First-principles data

AlB$_{2}$GaInN$_{5}$ (space group #8), -2.4% isotropic strain within the (001) plane / PET-OMat-S (machine-learned potential) / atomic volume 9.3 Å3/atom
Hf$_{2}$NbSi (space group #123) / PBEsol / computed VBM–CBM gap 0.00 eV
Nb$_{3}$Sb (space group #223), under 2 GPa pressure / PBEsol / bulk modulus K 197 GPa
Ga$_{3}$InP$_{3}$Sb (space group #38) / B1WC / computed direct band gap 1.083 eV
Al$_{2}$B$_{2}$GaN$_{5}$ (space group #44) / revTPSS (remark: doubtful) / hole effective mass (harmonic mean over directions) 0.675 m_e
IrSi$_{3}$Ti$_{2}$ (space group #123), constrained to the Ru$_{2}$IrSi$_{3}$ lattice / HSEsol / computed VBM–CBM gap 0.00 eV
Br$_{7}$ClMo$_{2}$O$_{2}$ (space group #1) / SevenNet-0+D3(BJ) (machine-learned potential) / atomic volume 24.1 Å3/atom
BrClH$_{2}$Na$_{4}$O$_{2}$ (space group #6) / r2SCAN+D3(BJ) (remark: doubtful) / hole effective mass (harmonic mean over directions) 1.244 m_e
Ag, -2% [110] uniaxial strain / PET-MAD-S 1.6 (machine-learned potential) / strain energy per atom 2.115 meV per atom / axial stress under uniaxial loading (tensile positive) -1.984 GPa
Br$_{4}$Sn (space group #215) / TASK / computed VBM–CBM gap 3.63 eV
Ba$_{2}$O$_{6}$RuSc (space group #225) / r2SCAN (remark: not the ground state) / formation enthalpy -2.77 eV atom⁻¹
BaIrNiCu (space group R3m), +0.8% biaxial strain in the (0001) plane / PBEsol / atomic volume 20.7 Å3/atom
IrPtRhTi (space group #47) / PET-OMAD-S (machine-learned potential) / formation enthalpy -0.77 eV atom⁻¹
FH$_{2}$Na$_{3}$ (space group #164) / PBEsol / stiffness matrix element C13 14.87 GPa / stiffness matrix element C33 61.88 GPa / stiffness matrix element C44 22.41 GPa / Poisson's ratio (Voigt–Reuss–Hill average) 0.197 / longitudinal wave speed c$_{L}$ in a polycrystal 5.726 km s⁻¹ / shear sound speed (polycrystalline) 3.518 km s⁻¹
InSn (space group #123) / optB88-vdW / lowest optical phonon frequency at Γ (imaginary shown as negative) 22.16 cm⁻¹
AlAs$_{2}$Ga$_{3}$P$_{2}$ (space group #25) / PBEsol / lowest optical phonon frequency at Γ (imaginary shown as negative) 68.04 cm⁻¹ / orientation-averaged phonon thermal conductivity at 300 K 29.54 W m-1 K-1 / Tr(κ$_{L}$)/3 at 300 K with zero isotopic mass variance 30.11 W m-1 K-1